Calculated properties

formula, symmetry, case, method, remark, isotropic component of the ¹⁷⁷Hf hyperfine tensor [MHz], axial hyperfine constant b of hafnium-177 with A∥ = a + 2b [MHz]
monoclinic hafnium dioxide, P21/c, "Ru interstitial, charge +1, spin 1/2, about Ci symmetry, nucleus: Hf with 7 O at 2.07 to 2.26 Å and 1 Ru at 2.52 Å, 2.52 Å from the atom with the most spin, mean of 2 alike", HSE06, hardly checked against measurements for such a metal; the isotropic part lacks core polarization, -1.79, 0.28